DFT results

Within r²SCAN, As2Ga3N [No. 119] (+1.5% equibiaxial strain in (001), other strain components zero) (remark: doubtful: the result may have an error that comes from the set-up or the analysis) is found to have a longest distance from Ga to its first shell of neighbours of 2.412 Å. In2Ga4PAs5 [Pmm2] was studied in HSE, where its longest distance from Ga to its first shell of neighbours equals 2.478 Å. Within r²SCAN, pyroxene-type BiGaO3 (+0.75% equibiaxial strain in (010)) is found to have a longest distance from Ga to its first shell of neighbours of 1.870 Å and a strain normal to the (010) plane of -0.643 %. Within r²SCAN, the Zr-Cu-Ni-Ga compound ZrCu2Ni2Ga [No. 44] (-1% equibiaxial strain in (001)) is found to have a longest distance from Ga to its first shell of neighbours of 2.979 Å and a strain normal to the (001) plane of 1.261 %.